compound  symmetry  system  functional  remark  result
NaLaTi2O6  I-42m  (100) surface, 8.2 Å film  PBE  -  average nearest-neighbor distance ⟨d_NN⟩ 1.997 Å; film thickness t from the outermost nuclear positions 7.441 Å; minimum interatomic distance 1.775 Å
ordered Cd0.5Hg0.5Te  P-4m2  Li on the Cd site (Li_{Cd}), 1-in-8 replacement  r2SCAN  doubtful  ΔE_sub -0.3 eV
monoclinic InGaO3  C2/m  (100) surface, 19.1 Å film  LDA  doubtful: it includes the strain energy of another functional's geometry  specific surface energy 0.7 J/m^2
InP2Tl  Cm  Ge on the In site (Ge_{In}), biaxial ε_∥ = -2% in (11-20) ({110} in cubic indices), 1/9 substitution  PET-OMAD-S (machine-learned potential)  -  ΔE_sub 0.4 eV
Ag4Au2In5Sn  Cm  -  PW91  doubtful: it includes the strain energy of another functional's geometry  mixing enthalpy with respect to Cm Au3Ag4In5 and Cm Sn3Ag4In5 29.22 meV/atom
Th2CeO6  Immm  -  r2SCAN+D4  -  calculated E_g^dir 2.192 eV
O5Ta2 (100)  Cmmm  9.7 Å thin film  PW91  doubtful: it includes the strain energy of another functional's geometry  specific surface energy 0.8 J/m^2
Al2CNTi4  P-3m1  Sn on the Al site (Sn_{Al}), 1-in-8 replacement  PBEsol  -  a-axis lattice constant 3.012 Å; cell length c 13.60 Å; average distance from the impurity site to the 12 nearest atoms 2.941 Å; volume change per atom 0.761 %
monoclinic HfO2 (010)  -  10.3 Å thin film  PBE  -  ionization energy 3.6 eV
NbSTe  R3m  freestanding sheet, thickness 1 layer  vdW-DF-C09  -  cleaving energy 0.5 J/m^2
S4TaW  P-6m2  Sb on the W site (Sb_{W}), 1-in-4 replacement  rev-vdW-DF2  doubtful  average DOS within approximately ±0.4 eV of the Fermi level 0.450 states/eV per atom
Al2CuIr  Cmme  -  PET-OMat-S (machine-learned potential)  -  formation energy -0.7 eV/atom
NbO6Sr2Ti  I4/m  K on the Sr site (K_{Sr}), 1-in-6 replacement  SCAN  doubtful: it includes the strain energy of another functional's geometry  ΔE_sub 1.6 eV
ordered MoS1.5Se0.5  Cm  freestanding sheet, 2 monolayers  HSE06@PBE  doubtful  EA 4.3 eV
AgF2H  R-3m  Mn on the Ag site (Mn_{Ag}), 1-in-8 replacement  PBEsol  -  a-axis lattice constant 3.542 Å; cell length c 14.83 Å; average distance from the impurity site to the 6 nearest atoms 2.110 Å; volume change per atom -3.245 %
AlCNbSi  R3m  -  r2SCAN  -  average DOS within approximately ±0.4 eV of the Fermi level 0.275 states/eV per atom